Simulation summary

At the DFT-PBEsol level, Ag substituting for Ni (14-fold site) in ScNi5Al4 (P4/mmm) (1 in 20) shows a mean density of states in a window of roughly ±0.4 eV centred on E_F of 0.489 states/eV per atom.
According to DFT-r2SCAN, the (010) surface of Co-Cu-Al compound CoCu₂Al₄ (Cm) (film thickness 5.5 Å) (remark: doubtful) has a specific surface energy of 1.58 J/m^2.
According to HSE06@PBE, the (110) surface of B3 AlAs (film thickness 12.1 Å) has a computed E_g (direct) of 2.282 eV. In experiments on bulk AlAs (zincblende, F-43m), the smallest direct gap is 3.02 eV (300 K).
According to HSE06+D3(BJ), In₂Sb₂TeS₅ (Cm) (remark: doubtful) has a harmonic mean of the directional hole effective masses of 0.580 m₀.